Computed values

Nb4PbC2 in R-3m; PET-MAD-S 1.6 (machine-learned potential) (remark: without LO-TO splitting); highest zone-center phonon frequency 580 cm-1
AuSnSr2 in Amm2; DFT (PBEsol) (remark: without LO-TO splitting); highest zone-center phonon frequency 146 cm-1